{"formula": "initially bare Si0.5Ge0.5(100), with buckled dimers (p(2×2)), after adsorbing 3.3 F per nm²", "case": "reaction 1/2 F2(g) → F(surface), 1.23 nm² cell", "xc": "(RPA+rSE)@PBEsol//r2SCAN+rVV10", "remark": "r2SCAN+rVV10 missed its lab check on metals; one random arrangement of the alloy", "average reaction energy from zero to this coverage [eV]": -4.62}
{"formula": "rearranged fluorinated monoclinic HfO2(-111) with surface F, after 2-for-1 replacement of oxygen by fluorine (4.6 O replaced per nm²)", "case": "reaction O(surface) + 2 HF(g) → 2 F(surface) + H2O(g), 1.31 nm² surface cell", "xc": "r2SCAN+rVV10", "remark": "not checked against measurements; a rebuilt layer, which a real surface needn't reach", "average reaction energy from zero to this coverage [eV]": -1.36, "interval-averaged reaction energy (coverage from 3.1/nm² to the current coverage) [eV]": -1.33}
{"formula": "H-covered Ni(110) at a coverage of 17.7 H atoms/nm², starting from the clean surface", "case": "reaction H(g) → H(surface), 0.68 nm² surface cell", "xc": "rev-vdW-DF2//r2SCAN+rVV10", "remark": "r2SCAN+rVV10 missed its lab check; its electronic state is in doubt", "average reaction energy from zero to this coverage [eV]": -2.85}
{"formula": "rearranged clean β-Si3N4(0001) following N → 3 F substitution at 2.0 sites/nm²", "case": "reaction N(surface) + 3/2 F2(g) → 3 F(surface) + 1/2 N2(g), 1.50 nm² surface cell", "xc": "RPBE//r2SCAN+rVV10", "remark": "not checked against measurements; a rebuilt layer, which a real surface needn't reach; its edge-sharing tetrahedra may be unusually reactive", "average reaction energy from zero to this coverage [eV]": -15.38}
{"formula": "initially bare Cu(110), after adsorbing 1.4 I per nm²", "case": "reaction 1/2 I2(g) → I(surface), 0.72 nm² cell", "xc": "r2SCAN+rVV10", "remark": "this method missed its lab check", "average reaction energy from zero to this coverage [eV]": -2.26}
{"formula": "hydroxylated anatase TiO2(001) (4.7 terminal OH nm⁻²) after exchange of 3.1 OH nm⁻² for Cl", "case": "reaction OH(surface) + 1/2 Cl2(g) → Cl(surface) + 1/2 O2(g) + 1/2 H2(g), 1.28 nm² surface cell", "xc": "r2SCAN+rVV10", "remark": "not checked against measurements", "average reaction energy from zero to this coverage [eV]": 1.48}
{"formula": "TiN (100) surface, bare before adsorption, with 2.8 × 10¹⁴ Br atoms/cm² adsorbed", "case": "reaction HBr(g) → Br(surface) + 1/2 H2(g), 0.71 nm² surface cell", "xc": "rev-vdW-DF2//r2SCAN+rVV10", "remark": "not checked against measurements", "average reaction energy from zero to this coverage [eV]": -1.64}
{"formula": "initially bare AlN(10-10), after adsorbing 3.2 HCl per nm²", "case": "reaction HCl(g) → HCl(surface, split or whole), 0.93 nm² cell", "xc": "(RPA+rSE)@PBEsol//r2SCAN+rVV10", "remark": "not checked against measurements", "average reaction energy from zero to this coverage [eV]": -3.35}
{"formula": "clean p(2×2)-reconstructed Ge(100) surface with asymmetric (buckled) dimers after uptake of 6.3 Br atoms/nm²", "case": "reaction Br(g) → Br(surface), 1.28 nm² surface cell", "xc": "r2SCAN+rVV10", "remark": "this method missed its lab check on metals", "average reaction energy from zero to this coverage [eV]": -3.16}
{"formula": "F adsorbed at 15.9 nm⁻² on Ru(0001) bearing a 0.25 ML (2×2) adlayer of hcp-site O", "case": "reaction F(g) → F(surface), 1.01 nm² surface cell", "xc": "rev-vdW-DF2//r2SCAN+rVV10", "remark": "r2SCAN+rVV10 missed its lab check; a rebuilt layer, which a real surface needn't reach", "average reaction energy from zero to this coverage [eV]": -3.53}
{"formula": "initially bare Al(111), after adsorbing 7.3 Cl per nm²", "case": "reaction 1/2 Cl2(g) → Cl(surface), 0.83 nm² cell", "xc": "RPBE//r2SCAN+rVV10", "remark": "r2SCAN+rVV10 missed its lab check; a rebuilt layer, which a real surface needn't reach", "average reaction energy from zero to this coverage [eV]": -1.89, "interval-averaged reaction energy (coverage from 4.8/nm² to the current coverage) [eV]": -1.90}
{"formula": "initially bare bixbyite In2O3(111), after replacing 1.7 O per nm² by S", "case": "reaction O(surface) + 1/2 S2(g) → S(surface) + 1/2 O2(g), 1.78 nm² cell", "xc": "rev-vdW-DF2//r2SCAN+rVV10", "remark": "not checked against measurements", "average reaction energy from zero to this coverage [eV]": 0.43}
{"formula": "rearranged form of bare β-Ga2O3(010), after replacing 10.2 O per nm² by S", "case": "reaction O(surface) + H2S(g) → S(surface) + H2O(g), 1.37 nm² surface cell", "xc": "rev-vdW-DF2//r2SCAN+rVV10", "remark": "not checked against measurements; a rebuilt layer, which a real surface needn't reach", "average reaction energy from zero to this coverage [eV]": -0.58, "interval-averaged reaction energy (coverage from 7.3/nm² to the current coverage) [eV]": -0.07}
{"formula": "(111)-oriented bixbyite-phase Y2O3 with HCl adsorbed on its previously bare surface at an areal density of 9.3 nm⁻²", "case": "reaction HCl(g) → HCl(surface, split or whole), 1.94 nm² surface cell", "xc": "rev-vdW-DF2//r2SCAN+rVV10", "remark": "not checked against measurements; a rebuilt layer, which a real surface needn't reach", "average reaction energy from zero to this coverage [eV]": -1.56, "interval-averaged reaction energy (coverage from 6.2/nm² to the current coverage) [eV]": -0.79}
{"formula": "initially clean α-Al2O3(0001) surface with 5.1 O atoms per nm² each replaced by 2 F", "case": "reaction O(surface) + 2 HF(g) → 2 F(surface) + H2O(g), 1.37 nm² surface cell", "xc": "rev-vdW-DF2//r2SCAN+rVV10", "remark": "not checked against measurements", "average reaction energy from zero to this coverage [eV]": -2.43, "interval-averaged reaction energy (coverage from 2.9/nm² to the current coverage) [eV]": -2.01}
{"formula": "α-SiO2(0001) (quartz, bare siloxane termination + 4.9 adsorbed HCl per nm²)", "case": "reaction HCl(g) → HCl(surface, split or whole), 1.44 nm² surface cell", "xc": "RPBE//r2SCAN+rVV10", "remark": "not checked against measurements; a rebuilt layer, which a real surface needn't reach", "average reaction energy from zero to this coverage [eV]": -0.43, "interval-averaged reaction energy (coverage from 3.5/nm² to the current coverage) [eV]": -0.24}
{"formula": "NiAl (110) surface, bare before adsorption, with 8.7 × 10¹⁴ Cl atoms/cm² adsorbed", "case": "reaction Cl(g) → Cl(surface), 0.92 nm² surface cell", "xc": "r2SCAN+rVV10", "remark": "this method missed its lab check", "average reaction energy from zero to this coverage [eV]": -3.53}
{"formula": "initially bare Si(100), with buckled dimers (p(2×2)), after adsorbing 6.8 HBr per nm²", "case": "reaction HBr(g) → HBr(surface, split or whole), 1.18 nm² cell", "xc": "rev-vdW-DF2//r2SCAN+rVV10", "remark": "r2SCAN+rVV10 missed its lab check on metals; a rebuilt layer, which a real surface needn't reach", "average reaction energy from zero to this coverage [eV]": -1.76, "interval-averaged reaction energy (coverage from 5.1/nm² to the current coverage) [eV]": -0.60}
{"formula": "initially clean wurtzite ZnO(10-10) surface after adsorption of 0.7 HBr molecules per nm²", "case": "reaction HBr(g) → HBr(surface, split or whole), 1.34 nm² surface cell", "xc": "RPBE//r2SCAN+rVV10", "remark": "not checked against measurements", "average reaction energy from zero to this coverage [eV]": -1.82}
{"formula": "RuAl (110) surface, bare before adsorption, with 12.0 × 10¹⁴ Cl atoms/cm² adsorbed", "case": "reaction Cl(g) → Cl(surface), 1.00 nm² surface cell", "xc": "rev-vdW-DF2//r2SCAN+rVV10", "remark": "r2SCAN+rVV10 missed its lab check; a rebuilt layer, which a real surface needn't reach; r2SCAN+rVV10's magnetism here may be an artefact", "average reaction energy from zero to this coverage [eV]": -3.31}
{"formula": "hydroxylated MgO(111) with 13.1 bridging OH/nm², plus 6.6 adsorbed HF/nm²", "case": "reaction HF(g) → HF(surface, split or whole), 0.92 nm² surface cell", "xc": "RPBE//r2SCAN+rVV10", "remark": "not checked against measurements; a rebuilt layer, which a real surface needn't reach", "average reaction energy from zero to this coverage [eV]": -1.26, "interval-averaged reaction energy (coverage from 4.4/nm² to the current coverage) [eV]": -1.20}
{"formula": "initially clean monoclinic ZrO2(-111) with 6.8 O atoms per nm² replaced by S", "case": "reaction O(surface) + H2S(g) → S(surface) + H2O(g), 1.33 nm² surface cell", "xc": "RPBE//r2SCAN+rVV10", "remark": "not checked against measurements", "average reaction energy from zero to this coverage [eV]": 0.40, "interval-averaged reaction energy (coverage from 5.3/nm² to the current coverage) [eV]": 0.79}
{"formula": "initially bare amorphous InGaZnO4, after replacing 6.0 O per nm² by 2 F each", "case": "reaction O(surface) + 2 HF(g) → 2 F(surface) + H2O(g), 1.16 nm² cell", "xc": "(RPA+rSE)@PBEsol//r2SCAN+rVV10", "remark": "not checked against measurements; one patch of a glass that a learned potential made", "average reaction energy from zero to this coverage [eV]": -1.84}
{"formula": "initially clean α-MoO3(010) surface with 10.8 O atoms per nm² each replaced by 2 F", "case": "reaction O(surface) + F2(g) → 2 F(surface) + 1/2 O2(g), 1.29 nm² surface cell", "xc": "RPBE//r2SCAN+rVV10", "remark": "not checked against measurements; a rebuilt layer, which a real surface needn't reach; the slab may be too thin", "average reaction energy from zero to this coverage [eV]": -3.51}
{"formula": "InP (110) surface, bare before adsorption, with 1.4 × 10¹⁴ H atoms/cm² adsorbed", "case": "reaction H(g) → H(surface), 1.47 nm² surface cell", "xc": "HSE06//r2SCAN+rVV10", "remark": "r2SCAN+rVV10 missed its lab check on metals", "average reaction energy from zero to this coverage [eV]": -2.42}
{"formula": "H-covered Ir(111) at a coverage of 5.2 H atoms/nm², starting from the clean surface", "case": "reaction H(g) → H(surface), 0.76 nm² surface cell", "xc": "RPBE//r2SCAN+rVV10", "remark": "r2SCAN+rVV10 missed its lab check", "average reaction energy from zero to this coverage [eV]": -2.64}
{"formula": "4H-SiC(0001), with one H on each top Si atom, after adsorbing 6.1 O per nm²", "case": "reaction O(g) → O(surface), 0.98 nm² cell", "xc": "HSE06//r2SCAN+rVV10", "remark": "r2SCAN+rVV10 missed its lab check on metals; a rebuilt layer, which a real surface needn't reach; on the hexagonally stacked one of this polytype's two terraces; this coverage is unstable against its neighbours, or a lower structure was missed", "average reaction energy from zero to this coverage [eV]": -6.39}
{"formula": "(010)-oriented NiSi (Pnma axes, b shortest) with 10.6 bromine atoms per square nanometer adsorbed on its previously bare surface", "case": "reaction HBr(g) → Br(surface) + 1/2 H2(g), 1.13 nm² surface cell", "xc": "r2SCAN+rVV10", "remark": "not checked against measurements; a rebuilt layer, which a real surface needn't reach; the starting surface has a lower form", "average reaction energy from zero to this coverage [eV]": -1.12}
{"formula": "Mo(110) with 3.6 Cl atoms per nm² coadsorbed with a pre-existing (2×1) half monolayer of O in three-fold hollow sites", "case": "reaction HCl(g) → Cl(surface) + 1/2 H2(g), 1.12 nm² surface cell", "xc": "r2SCAN+rVV10", "remark": "this method missed its lab check; a rebuilt layer, which a real surface needn't reach", "average reaction energy from zero to this coverage [eV]": -1.72}